{"compound": "Zr2AlC MAX phase", "system": "compare: mixture", "method": "PBEsol against the same mixture relaxed again", "ΔE vs. competing-phase mixture (PBEsol) [meV per atom]": 22}
{"compound": "Sc2O", "space_group": "I41/amd", "system": "compare: mixture", "method": "PBEsol against the same mixture relaxed again", "ΔE vs. competing-phase mixture (PBEsol) [meV per atom]": -65}
{"compound": "CoTi2O5", "space_group": "Cmcm", "system": "compare: mixture", "method": "PBEsol against the same mixture relaxed again", "ΔE vs. competing-phase mixture (PBEsol) [meV per atom]": 5}